DFT results

[BEEF-vdW] ZrSn2PtSe8 [#5], nanosheet, 1-layer: hole effective mass (harmonic mean over directions) = 0.371 m₀
[DFT-r2SCAN] ordered Ga0.125Al0.875Sb0.875As0.125 [#25]: hole effective mass (harmonic mean over directions) = 0.193 m₀, energy of mixing ΔE_mix (reference states: GaAl7As8 and GaAl7Sb8, both in space group Pmm2) = 22.36 meV/atom
[LAK] Cd2BiSbAs2O10 [#1]: hole effective mass (harmonic mean over directions) = 1.572 m₀
[WC] ZnGeN2 [#122]: hole effective mass (harmonic mean over directions) = 0.402 m₀
[WC] Ba2MgS2I2 [I4/mmm]: hole effective mass (harmonic mean over directions) = 0.840 m₀
[r2SCAN+D3(BJ)] Sn2ZnO3 [#59]: hole effective mass (harmonic mean over directions) = 0.567 m₀
[r2SCAN+D3(BJ)] ThNAt [P4/nmm], sheet, 3 layers: hole effective mass (harmonic mean over directions) = 0.372 m₀
[DFT-r2SCAN] Fr2Pd3Te4 [Fmmm] (remark: doubtful): hole effective mass (harmonic mean over directions) = 0.774 m₀
[WC] MgPb2S2Se [#156]: hole effective mass (harmonic mean over directions) = 0.211 m₀
[vdW-DF-cx] ordered Mg0.5Cd0.5Te0.5S0.5 [#8] (remark: doubtful): hole effective mass (harmonic mean over directions) = 0.645 m₀
[TASK] ordered Hf0.75Ti0.25S2 [#166]: hole effective mass (harmonic mean over directions) = 0.390 m₀
[MS1] CaPb2Br6 [C2/m], sheet, 1 layer (remark: doubtful): hole effective mass (harmonic mean over directions) = 2.109 m₀
[DFT (LDA)] Ca2HfThBr12 [#25]: hole effective mass (harmonic mean over directions) = 0.944 m₀
[PBEsol+D3(BJ)] Cs3ClBr2 [#164] (remark: doubtful): hole effective mass (harmonic mean over directions) = 2.097 m₀
[HISS] LiBaInCl6 [P312] (remark: doubtful): hole effective mass (harmonic mean over directions) = 2.908 m₀
[rVV10] HfZr2S2Se4 [#8]: hole effective mass (harmonic mean over directions) = 0.367 m₀
[TM] Cs2SnCl2I2 [#139]: hole effective mass (harmonic mean over directions) = 0.296 m₀
[WC] ordered Ga1.5Al0.5Se0.5Te2.5 [#8]: hole effective mass (harmonic mean over directions) = 0.651 m₀
[DFT-PBEsol] ordered Zn0.75Hg0.25Se [#8]: hole effective mass (harmonic mean over directions) = 0.150 m₀, polycrystalline shear modulus in the Voigt-Reuss-Hill approximation = 23.09 GPa, modulus of elasticity (Hill average) = 61.42 GPa, highest Γ-point phonon frequency of the simulation cell = 217.0 cm^-1, energy of mixing ΔE_mix (reference states: ZnSe and HgSe, both in space group P63mc) = 18.83 meV/atom, Hill-averaged Poisson ratio = 0.330
[optB88-vdW] Ca3MgNb2N6 [#1]: hole effective mass (harmonic mean over directions) = 0.659 m₀, energy of mixing ΔE_mix (reference states: Ca2NbN3 and Mg2NbN3, both in space group C2/c) = 21.47 meV/atom
[DFT-PBEsol] Zn5CdS2SeTe3 [#8]: hole effective mass (harmonic mean over directions) = 0.206 m₀, energy of mixing ΔE_mix (reference states: Cd6S2SeTe3 and Zn6S2SeTe3, both in space group Cm) = -5.409 meV/atom
[DFT (LDA)] In3Ga3S2Te4 [#8], nanosheet, 1-layer: hole effective mass (harmonic mean over directions) = 0.324 m₀
[BEEF-vdW] SrCuBiSe3 [#11] (remark: doubtful): hole effective mass (harmonic mean over directions) = 1.268 m₀
[LDA+U] ZrNbO4F [#12] (remark: doubtful): hole effective mass (harmonic mean over directions) = 4.059 m₀
[mTASK] Ca3MgS3O [Amm2]: hole effective mass (harmonic mean over directions) = 0.803 m₀
[rVV10] Tl2O2ClBr [Pmm2] (remark: doubtful): hole effective mass (harmonic mean over directions) = 1.550 m₀
[rev-vdW-DF2] BiSb5Se4S2Te3 [#1]: hole effective mass (harmonic mean over directions) = 0.219 m₀, energy of mixing ΔE_mix (reference states: Bi6Se4S2Te3 and Sb6Se4S2Te3, both in space group P-1) = -0.213 meV/atom
[r2SCAN+rVV10] CsYMnBr6 [#149] (remark: doubtful): hole effective mass (harmonic mean over directions) = 3.908 m₀
[DFT-PBEsol] SrCa5HfO8 [#71]: hole effective mass (harmonic mean over directions) = 1.173 m₀, polycrystalline shear modulus in the Voigt-Reuss-Hill approximation = 69.35 GPa, modulus of elasticity (Hill average) = 170.6 GPa, highest Γ-point phonon frequency of the simulation cell = 603.8 cm^-1, energy of mixing ΔE_mix (reference states: Sr6HfO8 and Ca6HfO8, both in space group Fm-3m) = 13.82 meV/atom, Hill-averaged Poisson ratio = 0.230
[DFT-r2SCAN] Cr2CuAgSbS6 [#5]: hole effective mass (harmonic mean over directions) = 0.925 m₀, polycrystalline shear modulus in the Voigt-Reuss-Hill approximation = 15.33 GPa, modulus of elasticity (Hill average) = 42.25 GPa, largest atomic spin magnetic moment = 2.761 μB, energy of mixing ΔE_mix (reference states: Cr2Ag2SbS6 and Cr2Cu2SbS6, both in space group C2/m) = 8.567 meV/atom, Hill-averaged Poisson ratio = 0.378
[DFT-PBEsol] Cs4RhO4 [#87] (remark: not the ground state; doubtful: the gap is so narrow that the bands may be inverted): hole effective mass (harmonic mean over directions) = 3.690 m₀
[r2SCAN+D3(BJ)] Na2HgSnSe4 [#82]: hole effective mass (harmonic mean over directions) = 0.567 m₀